{"formula": "Y₂NiAs₂", "sg": "#194", "xc": "HSE03", "electronic density of states near the Fermi level (within about 0.2 eV) [states/eV per atom]": 0.220}
{"formula": "La₂Sc₂BiSb", "sg": "#107", "case": "(100) slab, 6.8 Å film", "xc": "AM05", "electronic density of states near the Fermi level (within about 0.2 eV) [states/eV per atom]": 1.499}
{"formula": "V₂RhC", "sg": "#160", "xc": "PBEsol", "electronic density of states near the Fermi level (within about 0.2 eV) [states/eV per atom]": 0.736, "⟨vF⟩ [10⁵ m/s]": 2.833}
{"formula": "Ta₄AlGe", "sg": "#97", "case": "(100) slab, 12.5 Å film", "xc": "HSE06", "electronic density of states near the Fermi level (within about 0.2 eV) [states/eV per atom]": 0.473}
{"formula": "Ba₂InO₄", "sg": "#139", "xc": "PBEsol", "electronic density of states near the Fermi level (within about 0.2 eV) [states/eV per atom]": 1.065, "Voigt–Reuss–Hill shear modulus [GPa]": 43.28, "modulus of elasticity (Hill average) [GPa]": 112.4, "elastic tensor component C11 [GPa]": 161.0, "elastic tensor component C12 [GPa]": 53.20, "elastic tensor component C13 [GPa]": 61.49}
{"formula": "TiW₂NbO₈", "sg": "#35", "case": "(010) slab, 6.9 Å film", "xc": "PBEsol", "electronic density of states near the Fermi level (within about 0.2 eV) [states/eV per atom]": 0.536}
{"formula": "Ba₂LaAg₆", "sg": "#191", "xc": "r²SCAN+SOC", "electronic density of states near the Fermi level (within about 0.2 eV) [states/eV per atom]": 0.582}
{"formula": "TiNbSi₄", "sg": "#12", "case": "(100) slab, 13.6 Å film", "xc": "HSE06", "electronic density of states near the Fermi level (within about 0.2 eV) [states/eV per atom]": 0.440}
{"formula": "TaW₂B₄", "sg": "#71", "case": "(010) slab, 8.0 Å film", "xc": "rev-vdW-DF2", "electronic density of states near the Fermi level (within about 0.2 eV) [states/eV per atom]": 0.475}
{"formula": "Ru₂Al₃", "sg": "#139", "case": "(110) slab, 6.5 Å film", "xc": "PBEsol", "electronic density of states near the Fermi level (within about 0.2 eV) [states/eV per atom]": 0.599}
{"formula": "CoPt5", "sg": "P-62m", "case": "(10-10) surface, 4.1 Å film", "xc": "HISS", "electronic density of states near the Fermi level (within about 0.2 eV) [states/eV per atom]": 0.439, "spin polarization around the Fermi energy [%]": -27.52, "largest atomic spin magnetic moment [Bohr magnetons]": 2.653}
{"formula": "thulium(III) hydride (TmH₃)", "sg": "#194", "case": "(0001) slab, 12.8 Å film", "xc": "r2SCAN", "remark": "doubtful: the cell isn't fully relaxed", "electronic density of states near the Fermi level (within about 0.2 eV) [states/eV per atom]": 1.178, "spin polarization around the Fermi energy [%]": -97.52, "largest atomic spin magnetic moment [Bohr magnetons]": 1.872}
{"formula": "MgLa₃Al", "sg": "#63", "case": "(001) slab, 10.9 Å film", "xc": "PBEsol", "electronic density of states near the Fermi level (within about 0.2 eV) [states/eV per atom]": 1.060}
{"formula": "VW₈Mo₄", "sg": "#166", "case": "(101̄1) slab, 11.4 Å film", "xc": "GAM", "electronic density of states near the Fermi level (within about 0.2 eV) [states/eV per atom]": 0.748}
{"formula": "gadolinium copper oxide (Gd₂CuO₄)", "sg": "#139", "case": "(100) slab, 5.8 Å film", "xc": "PBEsol", "electronic density of states near the Fermi level (within about 0.2 eV) [states/eV per atom]": 0.206, "spin polarization around the Fermi energy [%]": 57.20, "largest atomic spin magnetic moment [Bohr magnetons]": 6.773}
{"formula": "YSc₂Pd₄In", "sg": "#166", "case": "(101̄0) slab, 5.4 Å film", "xc": "HSE06", "electronic density of states near the Fermi level (within about 0.2 eV) [states/eV per atom]": 0.488}